DFT results

[PBEsol] In7Ni3 (space group Im-3m), neutral native In interstitial (In_i), supercell size: 40 atoms, chemical potential limit: Ni-rich: energy of formation = 2.23 eV
[SOGGA11] ordered Ga0.5Al0.5Sb (space group C222), neutral native Ga interstitial (Ga_i), 24 atoms per supercell, pure elements as reference: energy of formation = 1.40 eV
[HSE06] AlGaS3, neutral S vacancy defect (v_S) (next to 3 Al and 1 Ga) in a sheet, 20 atoms per supercell, pure elements as reference: energy of formation = 2.72 eV
[rVV10] SrZnC2N4 (space group P21/m), neutral Zn vacancy, 32-atom cell, from the pure elements (remark: doubtful: it includes the strain energy of another functional's geometry): energy of formation = 4.37 eV